Computed values

## Fe2InV (Fm-3m), constrained to the VFe2Al lattice
r²SCAN results
remark: doubtful: the average over energy may be far from the value at the Fermi level itself, and can even change the other way
near-Fermi-level density of states (DOS, window half-width ≈ 0.2 eV): 0.129 states/eV per atom

## D022 niobium trialuminide, under 15 GPa
LDA results
remark: doubtful
near-Fermi-level density of states (DOS, window half-width ≈ 0.2 eV): 0.116 states/eV per atom

## TaNi2 (I4/mmm)
GGA-PBEsol results
near-Fermi-level density of states (DOS, window half-width ≈ 0.2 eV): 0.435 states/eV per atom
average Fermi velocity: 4.207 10⁵ m/s
direction-averaged Drude plasma frequency: 4.239 eV
Drude plasma frequency for light polarized in the basal plane: 4.397 eV
Drude plasma energy ħω_p along the c axis: 3.904 eV
orientation-averaged ρλ product: 12.98 10⁻¹⁶ Ω m²

## Al2Ta3Ti3 (R32)
r²SCAN results
near-Fermi-level density of states (DOS, window half-width ≈ 0.2 eV): 1.331 states/eV per atom
polycrystalline shear modulus in the Voigt-Reuss-Hill approximation: 52.71 GPa
Hill-averaged Young's modulus: 141.2 GPa
elastic stiffness coefficient c11: 215.9 GPa
elastic stiffness coefficient c12: 110.6 GPa
elastic stiffness coefficient c13: 119.9 GPa

## rocksalt yttrium monosulfide (Fm-3m), ε_biax = +1.6% in the (001) plane
rev-vdW-DF2 results
near-Fermi-level density of states (DOS, window half-width ≈ 0.2 eV): 0.459 states/eV per atom
average Fermi velocity: 8.608 10⁵ m/s
E(ε) − E(0): 8.608 meV/atom
⟨σ∥⟩ (tension positive): 3.891 GPa

## hcp magnesium, under 0.5 GPa
WC results
remark: doubtful
near-Fermi-level density of states (DOS, window half-width ≈ 0.2 eV): 0.371 states/eV per atom

## C11b PdTi2, ε_biax = -1.5% in the (001) plane
GGA-PBEsol results
near-Fermi-level density of states (DOS, window half-width ≈ 0.2 eV): 0.666 states/eV per atom
average Fermi velocity: 3.961 10⁵ m/s
direction-averaged Drude plasma frequency: 4.544 eV
Drude plasma frequency for light polarized in the basal plane: 4.692 eV
Drude plasma energy ħω_p along the c axis: 4.231 eV
orientation-averaged ρλ product: 10.93 10⁻¹⁶ Ω m²

## MoPt (Pmma), +0.75% biaxial strain in the (010) plane
LDA results
near-Fermi-level density of states (DOS, window half-width ≈ 0.2 eV): 0.695 states/eV per atom
average Fermi velocity: 3.966 10⁵ m/s
E(ε) − E(0): 2.869 meV/atom
⟨σ∥⟩ (tension positive): 4.976 GPa

## Cu2NiPt (F-43m)
GGA-PBE results
near-Fermi-level density of states (DOS, window half-width ≈ 0.2 eV): 0.997 states/eV per atom
average Fermi velocity: 2.157 10⁵ m/s
spin polarisation of the electronic states near the Fermi level: -37.41 %
highest spin moment of any atom: 0.301 μ_B

## Hf2CP (P-3m1)
r²SCAN results
near-Fermi-level density of states (DOS, window half-width ≈ 0.2 eV): 0.472 states/eV per atom
average Fermi velocity: 3.619 10⁵ m/s
polycrystalline shear modulus in the Voigt-Reuss-Hill approximation: 86.33 GPa
Hill-averaged Young's modulus: 223.7 GPa
elastic stiffness coefficient c11: 331.4 GPa
elastic stiffness coefficient c12: 111.5 GPa

## CaZn5 (P6/mmm)
r²SCAN results
near-Fermi-level density of states (DOS, window half-width ≈ 0.2 eV): 0.319 states/eV per atom

## Pt2Sr (Fd-3m)
LDA results
near-Fermi-level density of states (DOS, window half-width ≈ 0.2 eV): 0.659 states/eV per atom

## 1T-LiSe2Ti (P-3m1)
GGA-PBE results
near-Fermi-level density of states (DOS, window half-width ≈ 0.2 eV): 0.568 states/eV per atom
average Fermi velocity: 3.453 10⁵ m/s

## NiZn3 (P4/mmm)
LDA results
near-Fermi-level density of states (DOS, window half-width ≈ 0.2 eV): 0.350 states/eV per atom
average Fermi velocity: 6.781 10⁵ m/s

## LuRu2Si2 (I4/mmm)
LDA results
near-Fermi-level density of states (DOS, window half-width ≈ 0.2 eV): 0.504 states/eV per atom

## antiperovskite InNSc3
r²SCAN results
near-Fermi-level density of states (DOS, window half-width ≈ 0.2 eV): 0.473 states/eV per atom
direction-averaged Drude plasma frequency: 2.953 eV
orientation-averaged ρλ product: 20.03 10⁻¹⁶ Ω m²

## rutile iridium oxide, biaxially strained by -2.25% in the (100) plane, cell otherwise fixed
LDA results
near-Fermi-level density of states (DOS, window half-width ≈ 0.2 eV): 0.439 states/eV per atom

## C2TiV (R-3m)
r²SCAN results
near-Fermi-level density of states (DOS, window half-width ≈ 0.2 eV): 0.408 states/eV per atom
average Fermi velocity: 4.273 10⁵ m/s

## RuCuAl2 (P4/mmm)
LDA+SOC results
near-Fermi-level density of states (DOS, window half-width ≈ 0.2 eV): 0.301 states/eV per atom
average Fermi velocity: 6.574 10⁵ m/s

## W5Ti3 (R32), on the lattice of W5Mo3
AM05 results
near-Fermi-level density of states (DOS, window half-width ≈ 0.2 eV): 1.119 states/eV per atom

## osbornite (titanium nitride)
r²SCAN results
near-Fermi-level density of states (DOS, window half-width ≈ 0.2 eV): 0.409 states/eV per atom
average Fermi velocity: 7.266 10⁵ m/s
direction-averaged Drude plasma frequency: 7.870 eV
orientation-averaged ρλ product: 5.992 10⁻¹⁶ Ω m²
experiment: plasma energy 7 eV

## Cu3Pt (Pmmm)
r²SCAN results
near-Fermi-level density of states (DOS, window half-width ≈ 0.2 eV): 0.327 states/eV per atom
average Fermi velocity: 7.197 10⁵ m/s
direction-averaged Drude plasma frequency: 6.463 eV
orientation-averaged ρλ product: 9.727 10⁻¹⁶ Ω m²

## TiAg (P-3m1)
PW91 results
near-Fermi-level density of states (DOS, window half-width ≈ 0.2 eV): 0.903 states/eV per atom
average Fermi velocity: 2.390 10⁵ m/s

## CuIr (P4/mmm)
GGA-PBE results
near-Fermi-level density of states (DOS, window half-width ≈ 0.2 eV): 1.561 states/eV per atom
average Fermi velocity: 3.347 10⁵ m/s
polycrystalline shear modulus in the Voigt-Reuss-Hill approximation: 71.37 GPa
Hill-averaged Young's modulus: 193.8 GPa
elastic stiffness coefficient c11: 353.9 GPa
elastic stiffness coefficient c12: 183.9 GPa

## AgPt2Ti (P-6m2), constrained to the TiAgAl2 lattice
LDA results
near-Fermi-level density of states (DOS, window half-width ≈ 0.2 eV): 0.935 states/eV per atom
average Fermi velocity: 3.820 10⁵ m/s
highest spin moment of any atom: 0.000 μ_B

## antiperovskite InLa3N (Pm-3m)
rev-vdW-DF2 results
near-Fermi-level density of states (DOS, window half-width ≈ 0.2 eV): 0.481 states/eV per atom

## Al3Ir (P63/mmc), biaxially strained by -4.5% in the (0001) plane, cell otherwise fixed
RPBE results
near-Fermi-level density of states (DOS, window half-width ≈ 0.2 eV): 0.232 states/eV per atom
E(ε) − E(0): 94.55 meV/atom
⟨σ∥⟩ (tension positive): -23.81 GPa

## AsCuLi2 (P63/mmc), constrained to the Li2CuP lattice
rSCAN results
near-Fermi-level density of states (DOS, window half-width ≈ 0.2 eV): 0.083 states/eV per atom

## CuNb (I41/amd)
GGA-PBEsol results
near-Fermi-level density of states (DOS, window half-width ≈ 0.2 eV): 1.096 states/eV per atom
average Fermi velocity: 2.859 10⁵ m/s
direction-averaged Drude plasma frequency: 4.897 eV
Drude plasma frequency for light polarized in the basal plane: 4.117 eV
Drude plasma energy ħω_p along the c axis: 6.168 eV
orientation-averaged ρλ product: 8.045 10⁻¹⁶ Ω m²

## vanadium diphosphide (P6/mmm)
r²SCAN results
near-Fermi-level density of states (DOS, window half-width ≈ 0.2 eV): 0.802 states/eV per atom
average Fermi velocity: 5.470 10⁵ m/s

## LaZn3 (Pm-3m)
r²SCAN results
near-Fermi-level density of states (DOS, window half-width ≈ 0.2 eV): 0.930 states/eV per atom
direction-averaged Drude plasma frequency: 4.594 eV
orientation-averaged ρλ product: 11.44 10⁻¹⁶ Ω m²

## AsAuZn (F-43m)
AM05 results
near-Fermi-level density of states (DOS, window half-width ≈ 0.2 eV): 0.259 states/eV per atom
average Fermi velocity: 7.701 10⁵ m/s